Q: What does r2SCAN+rVV10 give for the etch step SF6(g) → 3 F (each on 2 Ag) + SF3 (near the surface, with no covalent bond to it), where the SF3 is held as a cation (SF6 breaking its S-F bond) on bare Ag(111) (1.15 nm² cell) (remark: a structure isn't fully relaxed)?
A: The atomic charge of the reacting Ag atom at the transition state from Bader analysis is 0.11 e, the atomic charge of the reacting S atom at the transition state from Bader analysis is 3.10 e and the atomic charge of the reacting F atom at the transition state from Bader analysis is -0.60 e.